monoclinic Zr2TiWN4 (C2/m)
functional: HSE06
computed band gap: 0.00 eV

rhombohedral BaSrPBr (R3m)
functional: HSE06
computed band gap: 2.21 eV

tetragonal BaAg2AlSe4 (I-42m)
functional: HISS
computed band gap: 0.00 eV

rhombohedral CuInSn2O6 (R3), uniaxial strain ∥ [0001]: -4.5%, transverse dimensions constant
functional: MVS
computed band gap: 0.00 eV

tetragonal Ti2Fe2Ir2SnAl (P-4m2), -2% uniaxial deformation along [110]
functional: HSE06
computed band gap: 0.00 eV

orthorhombic CsRbMgPb (Ama2), cell parameters taken from CsKMgPb
functional: HSE12s
computed band gap: 0.28 eV

BaZnO2 (P3121)
functional: mBJ
computed band gap: 4.15 eV

Ni5GaP (P4/mmm), +1.6% biaxial strain in the (100) plane
functional: AM05
computed band gap: 0.00 eV

rhombohedral Ti4Te3SeH4I4 (R3m), cell parameters taken from Hf4Te3SeH4I4
functional: PBE0
computed band gap: 2.16 eV

monoclinic TiSi2O6 (C2)
functional: GW (G0W0 from PBEsol)
computed band gap: 7.34 eV

orthorhombic CaRhCoSnSi (Imm2)
functional: vdW-DF2
computed band gap: 0.00 eV

tetragonal Cs2MnF2Br4 (I4/mmm)
functional: GAM
remark: doubtful: the gap is so narrow that the bands may be crossed or inverted
computed band gap: 0.06 eV

NbIrPb (F-43m)
functional: LDA
computed band gap: 0.73 eV

tetragonal Pb2LiCuS2F2 (P-4m2), -1.2% (001) biaxial strain
functional: PBEsol
computed band gap: 1.14 eV

monoclinic Fe7Si2O12 (C2/c)
functional: HSE06
remark: doubtful
computed band gap: 0.88 eV

rhombohedral Na5InF8 (R-3m), initial structure: C2/m
functional: sX-LDA
computed band gap: 6.74 eV